Calculated properties

crystal & symmetry & system & theory & remark & substitution energy [eV] \\
\hline
AuBeSb & Cmc2$_1$ & Hg$_{\mathrm{Au}}$ defect, 1 in 8 & DFT (PBEsol) & - & 1.02 \\
Al4PAs3 & R3m & Se substituting for P, 1 in 4 & SevenNet-l3i5 (machine-learned potential) & - & -0.13 \\
TaMoS2Te2 & P3m1 & P substituting for S (next to 3 Mo), 1 in 8 & MACE-MPA-0 (machine-learned potential) & doubtful: it includes the strain energy of another functional's geometry & 1.18 \\
ordered Sc$_{0.75}$Al$_{0.25}$N & Cmmm & C$_{\mathrm{N}}$ defect (next to 1 Al and 5 Sc), 1 in 16 & DFT (PBE) & doubtful: it includes the strain energy of another functional's geometry & 3.82 \\
InAl5N6 & Cm & Sn substituting for Al (site 5 of 5), 1 in 15 & SCAN & doubtful: it includes the strain energy of another functional's geometry & 5.57 \\
NbMoPt$_4$Si$_6$ & Pm & Co$_{\mathrm{Pt}}$ defect (site 3 of 4), 1 in 8 & PET-OMat-S (machine-learned potential) & - & 0.85 \\
CuAu-ordered GaSb$_{0.5}$As$_{0.5}$ & - & S$_{\mathrm{Sb}}$ defect, 1 in 8 & DFT (PBE) & doubtful & -0.27 \\
Sn3CuO4 & P4mm & Al substituting for Cu, 1 in 4 & r2SCAN meta-GGA & doubtful: it includes the strain energy of another functional's geometry & -4.14 \\
HfZrTiN$_3$ & P3m1 & W$_{\mathrm{Ti}}$ defect, 1 in 4 & rev-vdW-DF2 & doubtful: it includes the strain energy of another functional's geometry & 3.28 \\
Mg2HgS2Se & P3m1 & Br substituting for Se, 1 in 4 & TPSS & doubtful: it includes the strain energy of another functional's geometry & 0.49 \\
ScGaAl$_2$N$_4$ & P3m1 & Zn$_{\mathrm{Al}}$ defect (site 1 of 2), 1 in 8 & DFT (PBE) & doubtful: it includes the strain energy of another functional's geometry & 4.00 \\
GeSi$_5$ & C2/m & P$_{\mathrm{Si}}$ defect (site 2 of 5), 1 in 30 & DFT (PBE) & doubtful: it includes the strain energy of another functional's geometry & 0.15 \\
ordered Sc$_{0.5}$In$_{0.5}$N & R-3m & Mg$_{\mathrm{In}}$ defect, under -2% of biaxial strain in the (0001) plane ({111} on the underlying cubic axes), 1 in 7 & r2SCAN+rVV10 & doubtful: it includes the strain energy of another functional's geometry & -1.16 \\
WMoTe4 & - & Bi substituting for Mo in a sheet, 1 in 6 & DFT (PBE) & - & 2.61 \\
ordered Si$_{0.5}$Sn$_{0.5}$ & R3m & Bi$_{\mathrm{Sn}}$ defect (next to 4 Sn), 1 in 16 & MACE-MPA-0 (machine-learned potential) & - & 0.45 \\
TiNbRu4Al2 & R-3m & Zn substituting for Al, 1 in 8 & DFT (PBEsol) & - & 1.75 \\
WCoSi$_4$ & P4/mmm & Ni$_{\mathrm{Co}}$ defect, 1 in 4 & DFT (PBEsol) & - & 0.45 \\
WGeSi & I4mm & Ti$_{\mathrm{W}}$ defect, 1 in 9 & PET-OMat-S (machine-learned potential) & - & -0.93 \\
chalcopyrite copper indium diselenide & - & Cd$_{\mathrm{In}}$ defect, 1 in 8 & r2SCAN+rVV10 & - & 0.30 \\
zirconia & P4$_2$/nmc & Y$_{\mathrm{Zr}}$ defect, 1 in 8 & WC & doubtful: it includes the strain energy of another functional's geometry & 2.17 \\
HfNbN$_2$ & P3m1 & Zr$_{\mathrm{Hf}}$ defect, 1 in 9 & PET-OMat-S (machine-learned potential) & - & 0.02 \\
Si3CGe2 & Cm & B substituting for C (site 1 of 2), 1 in 6 & PET-MAD-S 1.6 (machine-learned potential) & - & -0.63 \\
H$_4$MgZnO$_4$ & C2/m & Ga$_{\mathrm{Mg}}$ defect, 1 in 4 & PET-OMat-S+D3(BJ) (machine-learned potential) & - & 3.40 \\
ordered CdSe$_{0.25}$Te$_{0.75}$ & Pm & Ga$_{\mathrm{Cd}}$ defect (site 2 of 4), 1 in 16 & DFT (PBE) & doubtful: it includes the strain energy of another functional's geometry & 0.87 \\